Crystal & Symmetry & System & Theory & Remark & Result \\
\hline
beta-tin(II) sulfide & - & (100) in-plane biaxial strain of -1.5% & PBE & - & strain energy per atom 2.381 meV/atom; average in-plane stress (tensile positive) -0.868 GPa \\
zinc-blende SnGe & - & (110) in-plane biaxial strain of -0.5% & PET-OMat-S (machine-learned potential) & - & strain energy per atom 0.444 meV/atom; average in-plane stress (tensile positive) -0.482 GPa \\
Li2SbNbO6 & R-3 & uniaxial strain ε = -2% along [11-20] & PBE & doubtful: it includes the strain energy of another functional's geometry & strain energy per atom 7.497 meV/atom \\
InGaSSe & P-6m2 & +1.5% biaxial strain in the (0001) plane & r²SCAN+D4 & - & strain energy per atom 3.760 meV/atom; average in-plane stress (tensile positive) 1.533 GPa \\
delafossite copper tantalum nitride & - & (0001) in-plane biaxial strain of +2.4% & r2SCAN & - & strain energy per atom 17.39 meV/atom; average in-plane stress (tensile positive) 9.221 GPa \\
MnFe2 & Fmmm & +1.6% biaxial strain in the (010) plane, other dimensions held & PBE & doubtful & strain energy per atom 8.446 meV/atom \\
ScInN2 & C2/m & uniaxial strain ε = +1.6% along [001] & SevenNet-l3i5+D3(BJ) (machine-learned potential) & - & strain energy per atom 2.168 meV/atom; uniaxial tensile stress (negative in compression) 3.608 GPa \\
ScAlO3 (scandium orthoaluminate) & R32 & (10-10) in-plane biaxial strain of -0.75% & rigid-ion Morse (force field) & - & strain energy per atom 1.404 meV/atom; average in-plane stress (tensile positive) -2.992 GPa \\
HfSiC2 & P63mc & (10-10) in-plane biaxial strain of +1% & PBEsol & - & strain energy per atom 2.496 meV/atom; average in-plane stress (tensile positive) 3.109 GPa \\
Ga3Al3As5Sb & P3m1 & (10-10) in-plane biaxial strain of +1.5% & GFN1-xTB (tight binding) & - & strain energy per atom 3.340 meV/atom; average in-plane stress (tensile positive) 1.527 GPa \\
monoclinic hafnium dioxide & - & (001) in-plane biaxial strain of -1.5% & PBEsol & - & strain energy per atom 7.348 meV/atom; average in-plane stress (tensile positive) -6.814 GPa \\
MgZnO2 & R-3m & -1.5% biaxial strain in the (0001) plane & PBE & - & strain energy per atom 5.346 meV/atom; average in-plane stress (tensile positive) -5.345 GPa \\